Simulation summary

With PBEsol, we obtain for SrN6 (P21/m) (+1% uniaxial strain along [100]) an onset of strong absorption (10 per μm) of 4.279 eV, a reflectance at 589 nm of 13.56 %, a refractive index at 589 nm of 2.166, an extinction coefficient at 589 nm of 0.000, a refractive index at 193 nm of 0.555 and an extinction coefficient at 193 nm of 1.748.